Simulation summary

1. zinc-blende indium phosphide, H at an interstitial site (H_i), charge 0, spin 1/2, about C3v symmetry, nucleus: In with 4 P at 2.55 to 2.56 Å, 4.23 Å from the atom with the most spin, mean of 3 alike: r2SCAN on HSE06 geometries (remark: this charge is never the stable one; the isotropic part lacks core polarization; in a test radical the isotropic part was over 25% off the all-electron value) ¹¹⁵In isotropic hyperfine constant 154 MHz, anisotropic ¹¹⁵In hyperfine interaction constant b (A∥ = a + 2b) 6.72 MHz
2. bixbyite In2O3 (Ia-3), Mo on In's site next to interstitial F, charge +1, spin 1/2, on the In site with 6 O at a mean 2.19 Å, about C1 symmetry, nucleus: In with 6 O at 2.13 to 2.22 Å, 3.42 Å from the atom with the most spin: r2SCAN on HSE06 geometries (remark: the isotropic part lacks core polarization) ¹¹⁵In isotropic hyperfine constant 174 MHz, anisotropic ¹¹⁵In hyperfine interaction constant b (A∥ = a + 2b) 1.92 MHz
3. monoclinic hafnia, Sn–In complex (Sn_Hf–In_Hf), charge 0, spin 1/2, about C1 symmetry, nucleus: In with 7 O at 2.10 to 2.38 Å, part of the defect, 2.22 Å from the atom with the most spin: r2SCAN on HSE06 geometries (remark: a lower, rearranged state exists; the isotropic part lacks core polarization) ¹¹⁵In isotropic hyperfine constant -68.3 MHz, anisotropic ¹¹⁵In hyperfine interaction constant b (A∥ = a + 2b) -1.72 MHz